First-principles data

| compound | symmetry | system | theory | nearest-neighbor distance averaged over all atoms [angstrom] | z_max − z_min of the slab's atomic positions [angstrom] | minimum interatomic distance [angstrom] |
|---|---|---|---|---|---|---|
| (10-10) YZrP2 surface | R-3m | 6.6 Å thick film | r²SCAN | 2.554 | 5.800 | 2.447 |
| MgZn3SSe3 | Cm | (010) surface, 8.0 Å film | HSE | 2.375 | 6.505 | 2.258 |
| (010) LiLa2SbO6 surface | P21/c | 11.5 Å thick film | HSE | 2.035 | 10.71 | 1.913 |
| (110) Hf3Mn2Ag surface | P4/mmm | 8.8 Å thick film | GGA-PBEsol | 2.632 | 6.729 | 2.553 |
| SrMgAl4 | P6/mmm | (10-10) surface, 16.1 Å film | r²SCAN | 2.816 | 14.42 | 2.608 |
| (001) MgCd4O5 surface | I4/m | 6.9 Å thick film | HSE | 2.213 | 4.634 | 2.112 |
| (100) MgZn5O6 surface | C2/m | 6.4 Å thick film | HSE | 2.115 | 4.280 | 2.102 |
| (101) Sc3Ru2Al surface | P4/mmm | 12.3 Å thick film | r²SCAN | 2.680 | 10.99 | 2.554 |
| (11-20) K4CdBi2 surface | R-3m | 12.2 Å thick film | HSE | 3.197 | 9.168 | 2.739 |
| (10-10) CaZnGe surface | P-62m | 11.9 Å thick film | r²SCAN | 2.726 | 11.27 | 2.557 |
| TiMo3 | Cmmm | (010) surface, 6.7 Å film | r²SCAN | 2.685 | 4.599 | 2.662 |
| (100) NbPt6Ni2 surface | C2/m | 5.5 Å thick film | r²SCAN | 2.582 | 4.386 | 2.490 |